Simulation summary

## Ba2CuAsO (No. 11)
HSE06 hybrid DFT results
mean Ba–neighbor distance (2 nearest neighbors): 2.761 Å